Calculated properties

r2SCAN+rVV10//rev-vdW-DF2 gives Mo–Cl bond scission of MoCl* to Mo* + Cl* over Mo(110) (remark: this method puts whole depositions too far uphill) a Δ_rE for separately adsorbed species of -0.32 eV.